DFT results

| compound | symmetry | system | method | remark | result |
|---|---|---|---|---|---|
| rhombohedral ZrHfCN | R3m | - | GGA-PBE | - | mass density 9.923 g/cm^3; average nearest-neighbor distance 2.300 Å; a 3.269 Å; lattice parameter c 16.05 Å; Zr-site bond length averaged over the 6 nearest neighbours 2.329 Å |
| orthorhombic CoNi₂Cu₄ | Imm2 | - | GGA-PBE | - | a 2.504 Å; cell parameter along the b axis 3.636 Å; lattice parameter c 17.66 Å; mass density 8.893 g/cm^3; average nearest-neighbor distance 2.483 Å; smallest first-neighbour distance of cobalt 2.472 Å |
| Zn₂PBr | - | sheet, +1.5% uniaxial strain along a shortest lattice vector, other dimensions held | r2SCAN+D3(BJ) | doubtful | ionisation energy 4.37 eV |
| trigonal Mg₄Ta₂S₉ | P3̄c1 | - | GGA-PBEsol | - | average electron effective mass 0.47 mₑ |